Formula; Space group; Functional; E_form [eV atom⁻¹]
K₉Sm₃Si₁₂O₃₂F₂; #2; r²SCAN; -3.02
CrH2C4PO4; Cmce; r2SCAN+rVV10; -0.60
C₁₄H₁₄N₂NiO₅S₂; #2; r2SCAN+rVV10; -0.32
Hf₄AuSb; #12; r²SCAN; -0.40
Tl₂YNpCl₈; #10; r2SCAN+rVV10; -2.07
Pr₃TiSb₅; #193; r2SCAN+rVV10; -1.09
calcium thioaluminate; #62; r²SCAN; -1.61
Y₅Rh₂; #15; r²SCAN; -0.59
MgAg3Al2; P63/mmc; r²SCAN; -0.06
MnNbPdSe₄; #8; r²SCAN; -0.71
Pd₂CuSb; #225; r²SCAN; -0.28
AuNpO₅; #12; r²SCAN; -1.60